Relaxed structures from a DFT study of interstitial O near the interface of monoclinic HfO2(001) on amorphous SiO2

They can include metastable forms and reference structures, such as a clean host or a free molecule. Learned potentials proposed many of the starting structures, and made any amorphous part.

A periodic cell (Hf50O179Si39), relaxed in r2SCAN:
268
Lattice="11.4649 0 0 0.1224 11.5557 0 0 0 26.6217" pbc="T T T"
O 10.517 1.828 0.109
O 0.551 4.073 0.058
O 2.909 8.632 0.102
O 7.965 8.836 0.115
O 3.476 11.315 0.092
O 1.186 6.729 0.203
O 6.19 4.154 0.307
O 2.808 2.292 0.514
O 9.678 5.298 0.533
O 0.619 9.312 0.517
O 7.481 0.259 0.609
Hf 5.708 11.404 0.696
O 5.48 7.015 0.761
Hf 3.573 6.776 0.98
Hf 10.027 9.013 0.982
Hf 0.808 2.231 1.227
Hf 7.797 4.488 1.247
Hf 9.15 0.782 1.403
Hf 4.764 3.185 1.386
Hf 0.167 5.58 1.589
Hf 2.443 10.095 1.557
Hf 6.855 7.983 1.681
O 1.228 0.312 1.78
O 8.352 2.688 1.819
O 3.658 4.89 1.764
O 5.9 9.73 1.9
O 10.67 7.353 2.006
O 5.511 1.444 2.361
O 10.168 10.688 2.404
O 0.953 3.771 2.547
O 7.783 6.165 2.459
O 3.332 8.357 2.58
O 10.851 1.745 2.745
O 8.651 8.666 2.722
O 6.339 4.015 2.832
O 1.729 6.274 2.814
O 3.901 10.966 2.778
O 3.584 2.848 3.235
O 10.36 5.11 3.231
O 8.163 0.549 3.269
O 1.285 9.734 3.277
O 5.923 7.575 3.499
Hf 0.258 0.004 3.659
Hf 7.189 2.293 3.698
Hf 2.667 4.616 3.703
Hf 9.533 6.97 3.714
Hf 4.883 9.352 3.756
Hf 4.018 1.053 4.035
Hf 1.819 7.932 4.139
Hf 8.713 10.304 4.096
Hf 10.905 3.354 4.162
Hf 6.359 5.685 4.179
O 1.984 0.779 4.415
O 8.903 3.009 4.533
O 4.364 5.384 4.489
O 6.704 10.015 4.47
O 11.273 7.549 4.569
O 5.908 1.317 5.039
O 1.357 3.634 5.102
O 8.26 5.929 5.105
O 10.596 10.55 5.055
O 3.697 8.246 5.172
O 11.203 1.474 5.337
O 6.65 3.782 5.404
O 2.11 6.081 5.419
O 8.998 8.391 5.369
O 4.423 10.724 5.354
O 3.643 2.044 5.912
O 1.413 8.975 5.926
O 8.325 11.346 5.89
O 10.545 4.396 5.955
O 5.997 6.601 6.056
Hf 1.643 1.732 6.294
Hf 10.902 8.616 6.343
Hf 6.333 10.964 6.301
Hf 8.529 4.05 6.364
Hf 3.972 6.358 6.394
Hf 9.954 0.423 6.704
Hf 5.365 2.747 6.735
Hf 0.825 5.06 6.786
Hf 7.743 7.352 6.78
Hf 3.166 9.643 6.759
O 4.415 4.534 7.15
O 6.788 9.143 7.128
O 2.194 11.439 7.053
O 9.083 2.269 7.207
O 11.377 6.859 7.244
O 6.268 1.045 7.669
O 1.698 3.348 7.708
O 8.619 5.67 7.731
O 10.94 10.277 7.665
O 4.062 7.954 7.791
O 4.836 10.514 7.931
O 0.15 1.28 7.952
O 7.078 3.599 8.014
O 9.405 8.2 8.014
O 2.485 5.922 8.052
O 8.831 0.051 8.432
O 2.045 9.283 8.516
O 4.322 2.424 8.553
O 11.205 4.705 8.616
O 6.722 7.036 8.687
Hf 7.967 1.843 8.943
Hf 1.149 11.1 8.881
Hf 3.361 4.205 8.983
Hf 5.743 8.815 8.975
Hf 10.262 6.51 9.052
Hf 4.768 0.579 9.294
Hf 9.442 9.845 9.325
Hf 0.195 2.892 9.374
Hf 7.141 5.205 9.438
Hf 2.556 7.553 9.487
O 2.764 0.226 9.676
O 7.489 9.514 9.76
O 5.135 4.883 9.862
O 9.702 2.256 10.044
O 0.551 7.142 9.965
O 6.609 0.843 10.271
O 2.04 3.18 10.295
O 9.048 5.278 10.26
O 11.311 10.147 10.285
O 4.475 7.724 10.409
O 0.536 1.014 10.505
O 5.197 10.243 10.494
O 7.386 3.268 10.552
O 2.882 5.587 10.633
O 9.718 7.896 10.705
O 8.948 11.175 10.924
O 4.347 1.614 11.083
O 2.178 8.862 11.136
O 11.259 3.869 11.249
Hf 2.388 1.146 11.525
O 6.815 6.005 11.487
Hf 9.211 3.727 11.614
Hf 4.802 5.907 11.632
Hf 10.493 0.287 11.671
Hf 0.148 8.292 11.669
Hf 7.202 10.378 11.684
Hf 6.166 2.183 11.812
Hf 4.003 9.429 11.924
Hf 1.568 4.583 12.01
O 6.82 8.506 12.186
O 3.079 11.092 12.38
O 5.015 3.848 12.487
O 1.479 6.847 12.468
Hf 8.372 7.296 12.457
O 10.342 9.876 12.611
O 2.526 2.85 12.846
O 8.936 9.444 12.767
O 7.285 0.714 12.906
O 9.68 1.772 12.908
O 0.59 0.462 13.017
O 9.331 5.166 13.012
O 3.999 7.679 13.043
O 7.621 3.143 13.088
O 5.533 10.576 13.078
O 10.574 7.236 13.227
O 3.268 5.35 13.267
Si 3.982 3.118 13.539
Si 2.686 6.844 13.545
O 4.774 1.61 13.625
O 0.436 4.824 13.612
Si 8.253 1.783 13.71
Si 10.599 5.71 13.907
O 1.31 9.672 14.091
Si 5.025 0.064 14.242
O 8.099 7.116 14.418
Si 0.694 11.198 14.388
O 2.141 7.326 15.001
O 3.914 10.944 15.011
O 10.675 11.013 15.037
O 3.875 3.529 15.056
O 8.164 1.728 15.331
O 6.089 0.27 15.429
Si 1.427 8.711 15.434
O 1.48 0.331 15.547
O 10.396 5.478 15.509
O 8.804 9.243 15.843
Si 8.177 7.731 15.887
O 11.365 8.624 15.943
Si 10.273 9.833 16.089
Si 2.841 11.05 16.193
Si 6.85 1.4 16.278
O 5.945 2.739 16.494
Si 4.542 3.567 16.511
O 6.688 7.786 16.484
O 2.322 9.538 16.514
O 4.728 5.135 16.833
O 9.005 6.91 17.039
Si 10.253 5.888 17.067
O 3.316 0.25 17.473
O 3.434 2.91 17.482
O 0.144 6.615 17.576
O 10.391 10.466 17.555
O 7.181 0.777 17.733
O 4.488 7.718 17.692
Si 5.997 8.328 17.821
O 6.248 9.916 17.849
Si 4.157 6.145 17.965
O 2.581 5.956 18.133
O 10.039 4.695 18.192
Si 3.012 1.604 18.321
O 1.447 1.598 18.694
Si 7.011 11.054 18.716
Si 1.188 6.409 18.785
Si 10.071 10.603 19.122
O 6.576 7.755 19.236
O 4.93 5.694 19.309
O 8.457 10.616 19.324
O 10.662 0.399 19.631
O 3.96 1.621 19.61
O 1.382 7.773 19.611
Si 10.706 4.411 19.678
O 0.62 5.256 19.759
Si 0.367 1.474 19.904
O 10.755 9.374 19.934
O 5.968 11.335 19.917
O 11.057 2.875 19.983
Si 6.102 6.472 20.096
O 7.356 5.498 20.327
Si 0.751 8.946 20.502
O 1.807 10.188 20.465
Si 4.816 0.766 20.671
O 9.765 4.872 20.91
O 1.206 1.058 21.252
O 5.809 1.763 21.446
Si 8.306 5.031 21.548
O 5.457 6.858 21.539
O 3.687 0.01 21.588
Si 2.201 11.276 21.618
O 5.205 4.222 21.997
O 7.731 3.605 22.125
O 0.598 8.483 22.051
Si 6.229 3.015 22.35
Si 5.031 5.718 22.606
O 8.294 6.19 22.704
O 1.721 10.626 23.046
O 3.541 5.849 23.147
Si 0.77 9.33 23.419
O 6.059 2.451 23.868
O 6.011 5.818 23.89
Si 7.402 6.597 24.014
O 10.787 9.785 23.953
O 10.156 0.68 24.329
O 7.122 8.161 24.269
O 11.239 2.973 24.421
O 1.727 4.643 24.371
O 8.296 10.404 24.503
O 3.545 1.42 24.587
Si 3.228 5.159 24.588
O 1.37 8.404 24.6
O 10.732 5.496 24.758
Si 9.827 10.748 24.806
Si 4.827 2.415 24.894
O 4.168 3.879 24.936
Si 0.343 4.343 25.07
Si 11.111 1.596 25.21
O 8.167 6.02 25.327
Si 7.29 9.409 25.306
O 1.149 1.06 25.673
O 3.458 6.194 25.747
O 5.958 10.193 25.728
Si 9.714 6.213 25.784
Si 2.782 1.084 25.982
O 10.165 7.724 26.005
Si 1.409 8.212 26.2
O 5.246 1.822 26.363
O 9.999 10.755 26.423

A periodic cell (Hf50O179Si39, charge -1, net moment 1 μB), relaxed in r2SCAN:
268
Lattice="11.4649 0 0 0.1224 11.5557 0 0 0 26.6217" pbc="T T T"
O 0.574 4.091 0.103
O 2.906 8.643 0.142
O 7.965 8.838 0.142
O 3.47 11.318 0.122
O 10.52 1.857 0.166
O 1.173 6.75 0.222
O 6.2 4.153 0.316
O 2.804 2.296 0.553
O 9.697 5.316 0.571
O 0.621 9.335 0.565
O 7.487 0.259 0.66
Hf 5.712 11.415 0.722
O 5.463 7 0.847
Hf 3.545 6.782 1.044
Hf 10.027 9.036 1.03
Hf 0.812 2.243 1.285
Hf 7.798 4.502 1.266
Hf 4.773 3.199 1.413
Hf 9.157 0.794 1.456
Hf 0.171 5.594 1.632
Hf 2.445 10.113 1.603
Hf 6.857 7.994 1.712
O 1.237 0.334 1.836
O 8.357 2.705 1.835
O 3.64 4.877 1.778
O 5.884 9.734 1.905
O 10.675 7.37 2.033
O 5.519 1.459 2.375
O 7.795 6.177 2.485
O 10.178 10.703 2.452
O 0.965 3.783 2.6
O 3.336 8.383 2.608
O 8.653 8.688 2.749
O 10.861 1.758 2.806
O 6.341 4.039 2.839
O 1.758 6.298 2.813
O 3.909 10.996 2.806
O 8.19 0.585 3.32
O 3.616 2.876 3.289
O 10.395 5.137 3.284
O 1.309 9.769 3.344
O 5.965 7.62 3.551
Hf 0.286 0.043 3.746
Hf 7.196 2.322 3.721
Hf 2.666 4.626 3.744
Hf 9.54 6.992 3.749
Hf 4.895 9.381 3.777
Hf 4.02 1.074 4.078
Hf 8.729 10.326 4.143
Hf 10.93 3.356 4.231
Hf 6.371 5.707 4.2
Hf 1.812 7.941 4.166
O 2.002 0.835 4.471
O 8.908 3.059 4.537
O 4.37 5.44 4.463
O 6.704 10.092 4.456
O 11.268 7.592 4.587
O 5.924 1.342 5.053
O 8.273 5.961 5.14
O 10.617 10.574 5.108
O 1.383 3.643 5.171
O 3.706 8.259 5.171
O 11.223 1.504 5.423
O 6.649 3.813 5.4
O 2.1 6.093 5.412
O 8.995 8.428 5.387
O 4.416 10.739 5.38
O 3.678 2.032 5.984
O 10.542 4.41 5.997
O 1.427 8.906 5.99
O 8.338 11.331 5.953
O 6.003 6.587 6.085
Hf 6.337 11.018 6.314
Hf 8.529 4.074 6.383
Hf 3.968 6.373 6.388
Hf 10.889 8.661 6.389
Hf 1.71 1.754 6.451
Hf 9.973 0.452 6.79
Hf 5.385 2.806 6.769
Hf 0.815 5.09 6.828
Hf 7.741 7.388 6.806
Hf 3.191 9.612 6.756
O 1.957 11.281 6.909
O 4.331 4.533 7.097
O 6.744 9.172 7.085
O 8.999 2.265 7.172
O 11.347 6.88 7.255
O 6.204 1.061 7.678
O 10.943 10.291 7.723
O 1.682 3.421 7.775
O 8.614 5.689 7.79
O 4.066 7.955 7.765
O 7.064 3.674 7.991
O 2.466 5.972 8.037
O 9.39 8.233 8.031
O 4.78 10.534 7.962
O 0.088 1.297 8.056
O 2.679 0.975 8.348
O 8.822 0.107 8.535
O 2.113 9.353 8.565
O 4.538 2.625 8.707
O 11.17 4.723 8.657
O 6.74 7.122 8.673
Hf 5.732 8.879 8.946
Hf 7.902 1.904 8.962
Hf 3.366 4.273 9.015
Hf 1.243 11.162 8.994
Hf 10.259 6.543 9.081
Hf 4.623 0.641 9.297
Hf 0.21 2.907 9.44
Hf 7.135 5.27 9.432
Hf 9.451 9.88 9.375
Hf 2.496 7.573 9.463
O 5.112 5.168 9.729
O 7.464 9.539 9.744
O 9.652 2.407 9.949
O 0.55 7.122 9.934
O 6.548 0.946 10.246
O 11.324 10.221 10.245
O 2.071 3.255 10.352
O 9 5.439 10.445
O 4.415 7.943 10.373
O 7.329 3.409 10.53
O 5.259 10.33 10.525
O 2.843 11.177 10.534
O 2.857 5.701 10.622
O 0.627 1.095 10.678
O 9.752 7.96 10.709
O 4.223 1.608 11.066
O 9.019 11.025 11.115
O 2.059 8.797 11.184
O 11.245 3.903 11.279
O 6.749 6.293 11.456
Hf 9.186 3.664 11.587
Hf 4.746 6.107 11.566
Hf 7.115 10.456 11.622
Hf 10.672 0.008 11.846
Hf 6.032 2.281 11.839
Hf 0.119 8.259 11.751
Hf 3.789 9.648 11.754
Hf 2.402 1.222 11.85
Hf 1.533 4.65 12.008
O 5.046 4.152 12.234
Hf 8.463 7.056 12.371
O 7.82 8.858 12.43
O 1.44 6.819 12.577
O 10.993 9.861 12.747
O 7.124 0.63 12.806
O 9.663 1.523 12.914
O 2.577 3.064 12.888
O 3.927 7.788 12.91
O 7.673 3.018 13.001
O 9.349 4.935 13.121
O 5.538 10.043 13.103
O 3.549 11.379 13.136
O 0.852 0.49 13.195
O 3.349 5.421 13.218
O 10.5 7.06 13.189
O 4.906 2.15 13.516
Si 4.068 3.556 13.483
Si 8.191 1.597 13.596
Si 2.726 6.894 13.551
O 0.48 4.751 13.682
Si 10.599 5.563 13.953
Si 4.796 10.966 14.207
O 8.031 6.918 14.344
O 1.598 9.576 14.256
Si 0.937 11.084 14.495
O 4.016 3.971 15.034
O 5.655 0.285 15.142
O 2.279 7.215 15.077
O 7.995 1.443 15.195
O 10.921 10.93 15.173
O 4.06 10.128 15.399
Si 1.469 8.54 15.53
O 1.803 0.134 15.65
O 10.397 5.392 15.556
O 8.845 9.151 15.551
Si 8.145 7.668 15.742
O 11.344 8.392 15.75
Si 6.609 1.213 16.043
Si 10.316 9.646 15.979
O 5.893 2.62 16.396
O 6.678 7.806 16.389
Si 2.932 10.659 16.427
Si 4.512 3.459 16.459
O 2.106 9.302 16.824
O 8.965 6.922 16.961
O 3.324 2.567 17.111
Si 10.184 5.874 17.074
O 4.754 4.832 17.26
O 6.979 0.534 17.468
O 10.305 10.055 17.528
O 11.526 6.595 17.635
O 4.481 7.503 17.642
O 3.486 11.498 17.684
Si 5.956 8.176 17.766
O 6.056 9.767 17.913
Si 4.084 6.001 18.129
Si 2.967 1.442 18.202
O 9.916 4.69 18.195
O 2.493 5.875 18.183
O 1.395 1.472 18.568
Si 6.878 10.965 18.613
Si 1.098 6.327 18.834
Si 9.967 10.446 19.041
O 6.579 7.596 19.165
O 8.348 10.557 19.206
O 10.589 0.278 19.397
O 3.898 1.724 19.49
Si 10.607 4.314 19.641
O 4.723 5.775 19.593
Si 0.27 1.361 19.735
O 1.261 7.659 19.712
O 10.94 2.754 19.819
O 0.534 5.13 19.757
O 5.911 11.421 19.826
O 10.627 9.312 20.01
Si 6.065 6.449 20.176
O 7.284 5.417 20.363
O 1.711 10.098 20.432
Si 0.638 8.877 20.543
Si 4.721 0.829 20.556
O 9.701 4.74 20.913
O 1.057 0.977 21.124
O 3.578 0.036 21.429
O 5.662 1.808 21.414
Si 2.108 11.244 21.524
Si 8.256 4.948 21.568
O 5.573 6.913 21.661
O 7.68 3.526 22.144
O 5.192 4.269 22.069
O 0.522 8.469 22.111
Si 6.155 3 22.358
Si 5.058 5.764 22.689
O 8.281 6.11 22.727
O 1.692 10.636 22.992
O 3.561 5.914 23.208
Si 0.751 9.356 23.444
O 6.004 2.399 23.861
O 6.02 5.825 23.988
Si 7.428 6.584 24.046
O 10.787 9.838 23.997
O 7.174 8.159 24.282
O 10.129 0.724 24.388
O 1.741 4.661 24.398
O 11.252 2.995 24.474
O 8.295 10.424 24.54
O 3.506 1.431 24.621
Si 3.238 5.184 24.632
O 1.372 8.461 24.636
O 10.76 5.522 24.8
Si 4.798 2.412 24.916
Si 9.818 10.784 24.855
O 4.171 3.89 24.952
Si 0.365 4.365 25.117
Si 11.105 1.622 25.266
Si 7.298 9.409 25.331
O 8.198 6.025 25.361
O 1.133 1.055 25.719
O 5.964 10.192 25.749
O 3.461 6.199 25.805
Si 9.74 6.237 25.826
Si 2.766 1.088 26.025
O 10.174 7.755 26.035
Si 1.405 8.24 26.236
O 5.236 1.824 26.379
O 9.998 10.78 26.47

A periodic cell (Hf50O179Si39, charge +1, net moment 1 μB), relaxed in r2SCAN:
268
Lattice="11.4649 0 0 0.1224 11.5557 0 0 0 26.6217" pbc="T T T"
O 10.508 1.833 0.114
O 0.549 4.073 0.059
O 2.908 8.63 0.104
O 7.961 8.835 0.119
O 3.466 11.313 0.093
O 1.189 6.728 0.206
O 6.184 4.146 0.31
O 2.807 2.288 0.519
O 9.672 5.297 0.536
O 0.617 9.308 0.518
O 7.476 0.256 0.627
Hf 5.704 11.4 0.684
O 5.484 7.001 0.774
Hf 3.573 6.772 0.967
Hf 10.025 9.012 0.979
Hf 0.804 2.229 1.222
Hf 7.792 4.487 1.245
Hf 9.15 0.779 1.406
Hf 4.754 3.18 1.378
Hf 0.161 5.577 1.581
Hf 2.437 10.094 1.552
Hf 6.855 7.985 1.679
O 1.22 0.308 1.786
O 8.346 2.688 1.831
O 3.646 4.886 1.764
O 5.887 9.724 1.898
O 10.667 7.351 2.013
O 5.508 1.448 2.369
O 10.166 10.688 2.418
O 0.946 3.771 2.548
O 7.782 6.163 2.467
O 3.326 8.356 2.582
O 10.848 1.744 2.75
O 8.648 8.669 2.73
O 6.334 4.02 2.835
O 1.717 6.273 2.819
O 3.892 10.967 2.779
O 3.575 2.845 3.237
O 10.35 5.105 3.233
O 8.169 0.551 3.287
O 1.279 9.73 3.282
O 5.93 7.58 3.512
Hf 7.182 2.291 3.69
Hf 2.658 4.612 3.691
Hf 9.53 6.966 3.708
Hf 4.876 9.349 3.747
Hf 0.373 11.554 3.657
Hf 4.014 1.05 4.027
Hf 1.812 7.929 4.129
Hf 8.713 10.303 4.101
Hf 10.896 3.35 4.154
Hf 6.357 5.685 4.171
O 1.978 0.779 4.419
O 4.358 5.387 4.483
O 6.7 10.035 4.463
O 8.897 3 4.551
O 11.266 7.546 4.577
O 5.903 1.312 5.048
O 1.345 3.628 5.106
O 8.257 5.923 5.119
O 10.595 10.542 5.075
O 3.689 8.24 5.171
O 11.191 1.466 5.346
O 6.646 3.778 5.404
O 2.099 6.072 5.42
O 8.988 8.386 5.376
O 4.412 10.718 5.351
O 3.638 2.043 5.916
O 1.406 8.97 5.93
O 8.327 11.33 5.931
O 10.537 4.401 5.955
O 5.994 6.581 6.066
Hf 1.637 1.73 6.281
Hf 10.895 8.617 6.338
Hf 6.327 10.961 6.289
Hf 8.526 4.052 6.358
Hf 3.968 6.354 6.371
Hf 9.959 0.417 6.722
Hf 5.364 2.747 6.719
Hf 3.155 9.644 6.743
Hf 0.814 5.058 6.773
Hf 7.737 7.347 6.772
O 4.41 4.531 7.147
O 6.742 9.113 7.085
O 2.183 11.435 7.055
O 9.101 2.281 7.245
O 11.367 6.855 7.251
O 6.287 1.052 7.679
O 1.688 3.354 7.716
O 10.937 10.265 7.692
O 8.616 5.664 7.76
O 4.05 7.95 7.786
O 4.83 10.524 7.925
O 0.151 1.282 7.952
O 7.071 3.612 8.016
O 2.482 5.92 8.05
O 9.391 8.197 8.024
O 8.877 0.073 8.506
O 4.319 2.424 8.546
O 2.044 9.278 8.522
O 11.165 4.692 8.616
O 6.723 7.042 8.704
Hf 7.957 1.845 8.929
Hf 5.728 8.812 8.943
Hf 1.147 11.093 8.879
Hf 3.373 4.211 8.971
Hf 10.253 6.509 9.041
Hf 4.759 0.59 9.271
Hf 0.221 2.896 9.356
Hf 7.147 5.209 9.438
Hf 9.436 9.822 9.353
Hf 2.575 7.537 9.451
O 2.775 0.21 9.673
O 7.441 9.608 9.662
O 5.15 4.875 9.876
O 0.555 7.119 9.951
O 9.713 2.128 10.171
O 6.611 0.844 10.271
O 2.048 3.194 10.285
O 9.037 5.331 10.338
O 11.299 10.194 10.338
O 4.474 7.734 10.41
O 0.577 1.044 10.465
O 7.418 3.276 10.543
O 5.169 10.245 10.501
O 2.891 5.591 10.626
O 9.72 7.945 10.714
O 4.353 1.615 11.071
O 2.157 8.856 11.118
O 8.952 11.027 11.061
O 11.26 3.867 11.243
Hf 2.394 1.163 11.507
O 6.799 6.038 11.541
Hf 10.466 0.435 11.584
Hf 9.218 3.715 11.643
Hf 4.785 5.903 11.642
Hf 0.203 8.241 11.641
Hf 7.067 10.485 11.579
Hf 6.158 2.222 11.805
Hf 3.931 9.45 11.917
Hf 1.58 4.58 12.006
O 7.144 8.627 12.132
Hf 8.438 7.183 12.434
O 3.041 11.111 12.392
O 4.998 3.843 12.496
O 1.508 6.835 12.471
O 10.451 9.82 12.664
O 2.526 2.853 12.834
O 7.249 0.729 12.886
O 9.647 1.793 12.937
O 0.536 0.488 12.956
O 4.01 7.705 13.034
O 7.584 3.151 13.093
O 9.352 5.075 13.097
O 9.253 9.434 13.07
O 5.505 10.547 13.065
O 10.596 7.144 13.161
O 3.295 5.367 13.271
O 4.761 1.59 13.614
Si 3.975 3.094 13.552
O 0.481 4.787 13.626
Si 2.71 6.855 13.558
Si 8.212 1.789 13.722
Si 10.64 5.658 13.936
O 1.308 9.692 14.06
Si 5.015 0.043 14.239
Si 0.686 11.226 14.338
O 8.13 7.133 14.39
O 2.151 7.359 14.995
O 3.905 10.916 14.996
O 10.678 11.017 15.006
O 3.837 3.499 15.063
O 8.132 1.725 15.336
O 6.082 0.252 15.418
Si 1.415 8.739 15.417
O 1.49 0.374 15.468
O 10.461 5.492 15.537
O 8.803 9.259 15.83
Si 8.184 7.74 15.871
O 11.347 8.624 15.893
Si 10.274 9.849 16.079
Si 2.821 11.083 16.163
Si 6.82 1.388 16.288
O 5.91 2.723 16.488
Si 4.517 3.569 16.517
O 6.69 7.79 16.451
O 2.272 9.586 16.506
O 4.713 5.143 16.798
O 9.009 6.915 17.016
Si 10.271 5.912 17.091
O 3.308 0.293 17.424
O 3.416 2.945 17.512
O 10.409 10.483 17.538
O 0.137 6.669 17.616
O 7.158 0.769 17.737
O 4.491 7.716 17.668
Si 6.002 8.319 17.801
O 6.253 9.906 17.841
Si 4.154 6.146 17.947
O 2.577 5.966 18.118
O 10.052 4.713 18.201
Si 3.008 1.616 18.325
O 1.446 1.588 18.702
Si 7.011 11.038 18.72
Si 1.2 6.422 18.804
Si 10.084 10.602 19.113
O 6.586 7.733 19.208
O 4.939 5.68 19.279
O 8.468 10.604 19.303
O 10.663 0.397 19.637
O 3.974 1.595 19.596
O 1.42 7.773 19.642
Si 10.717 4.417 19.689
O 0.634 5.258 19.765
Si 0.367 1.474 19.914
O 10.774 9.365 19.904
O 5.974 11.309 19.927
O 11.06 2.878 19.982
Si 6.107 6.456 20.076
O 7.361 5.487 20.321
Si 0.763 8.952 20.506
O 1.811 10.199 20.473
Si 4.825 0.752 20.672
O 9.773 4.875 20.917
O 1.205 1.065 21.263
O 5.821 1.756 21.434
Si 8.31 5.027 21.547
O 5.452 6.845 21.515
O 3.691 0.017 21.598
Si 2.205 11.285 21.629
O 5.207 4.212 21.988
O 7.734 3.602 22.128
O 0.584 8.501 22.055
Si 6.232 3.008 22.343
Si 5.03 5.71 22.589
O 8.294 6.189 22.702
O 3.541 5.839 23.136
O 1.724 10.633 23.057
Si 0.771 9.338 23.425
O 6.052 2.443 23.861
O 6.006 5.818 23.877
Si 7.399 6.592 24.008
O 10.793 9.791 23.976
O 10.144 0.686 24.338
O 7.122 8.156 24.271
O 11.237 2.976 24.422
O 1.727 4.647 24.374
O 8.295 10.403 24.51
O 3.537 1.417 24.586
Si 3.232 5.157 24.579
O 1.37 8.401 24.6
O 10.73 5.498 24.761
Si 9.823 10.753 24.815
Si 4.822 2.41 24.888
O 4.165 3.875 24.944
Si 0.343 4.346 25.068
Si 11.102 1.603 25.212
O 8.159 6.016 25.327
Si 7.289 9.403 25.303
O 1.139 1.068 25.686
O 3.465 6.195 25.738
O 5.957 10.188 25.729
Si 9.706 6.21 25.782
Si 2.776 1.083 25.98
O 10.159 7.72 26.014
Si 1.408 8.21 26.197
O 5.241 1.814 26.361
O 9.992 10.761 26.437
